r²SCAN+rVV10 run on hydroxylated (101) surface of α-cristobalite SiO2 with 4.9 single silanol groups nm⁻², etch step (*O)3Si(OH) + H2O(g) → (*O)2Si(OH)2 + *OH (H2O breaking the Si-O back bond), 1.63 nm² surface cell (remark: this method missed its lab check on barriers) finished: intrinsic barrier from the adsorbed state = 1.67 eV, TS energy relative to separated reactants = 0.95 eV, Ea,rev = 0.65 eV